According to DFT (PBEsol), ScNi2Zn10 [P-1] has a density of states within about 0.4 eV of the Fermi level of 0.434 states/eV per atom.

At the HSE06 hybrid DFT level, a neutral C-on-N antisite (site 1 of 2) in Zr4Nb2C3N3 [C2/m] (36-atom cell) shows a density of states within about 0.4 eV of the Fermi level of 0.219 states/eV per atom.

At the r2SCAN meta-GGA level, Co5RhTi2 [I4/mmm, tetragonal] shows a density of states within about 0.4 eV of the Fermi level of 1.151 states/eV per atom.

According to DFT (PBEsol), V substituting for Nb in Ti3NbN4 [Pm-3m] (1 in 4) has a density of states within about 0.4 eV of the Fermi level of 0.460 states/eV per atom.

According to r²SCAN+SOC, Zn-site Al in ZnPdHf2Ge2 [Pmc21, orthorhombic] (1 out of 4) has a density of states within about 0.4 eV of the Fermi level of 0.484 states/eV per atom.

According to r2SCAN meta-GGA, As substituting for Si (site 3 of 5) in W3Mo2Si10 [I4/mmm] (10% As) has a density of states within about 0.4 eV of the Fermi level of 0.173 states/eV per atom.

According to DFT-LDA, a neutral Co vacancy defect in CoZrMg [Cmcm, orthorhombic] (supercell of 36 atoms) has a density of states within about 0.4 eV of the Fermi level of 0.734 states/eV per atom.

According to HSE03, GaRh4Sc3 [R-3m, rhombohedral] (remark: doubtful: the average over energy may be far from the value at the Fermi level itself, and can even change the other way) has a density of states within about 0.4 eV of the Fermi level of 0.225 states/eV per atom.

According to MS-PBEl, Co-site Pt in Al11Co [P-3m1, trigonal] (1 out of 4) has a density of states within about 0.4 eV of the Fermi level of 0.408 states/eV per atom, a spin polarisation near the Fermi level of -2.37 % and a largest spin moment on one atom of 0.892 μB.

At the DFT-LDA level, Cu-site Ga in infinite-layer CuCaO2 (1 out of 8) shows a density of states within about 0.4 eV of the Fermi level of 0.153 states/eV per atom.

According to BEEF-vdW, Zn-site Cu (10-fold site) in Zn8Ni4La [C2/m, monoclinic] (1 out of 16) has a density of states within about 0.4 eV of the Fermi level of 0.573 states/eV per atom.

At the r2SCAN meta-GGA level, Zr4AsS5 [C2/m, monoclinic] shows a density of states within about 0.4 eV of the Fermi level of 0.416 states/eV per atom.